Calculated properties

compound & case & functional & remark & isotropic ⁶⁷Zn hyperfine coupling constant [MHz] & principal ⁶⁷Zn hyperfine coupling constant of smallest magnitude [MHz] & principal ⁶⁷Zn HFCC (middle in magnitude) [MHz] & zinc-67 principal hyperfine parameter A of largest magnitude [MHz] \\
\hline
amorphous InGaZnO$_{4}$ & Zn atom (neighbours O at 1.99, 1.99, 1.99 and 2.00 Å; nearest metal Zn at 2.81 Å; 4.59 Å from the defect) at an O vacancy (charge +1; the missing O was bonded to 1 In, 1 Ga and 2 Zn; nearest metals Ga at 1.9 Å, Zn at 2.3 Å, In at 2.4 Å, Zn at 2.4 Å and In at 3.6 Å) & LAK on r²SCAN geometries & not checked against measurements; a learned potential made the glass; it may ionize in a larger cell; the isotropic part lacks core polarization; this form is never the stable one in HSE06 & 18.4 & 17.6 & 17.8 & 19.9 \\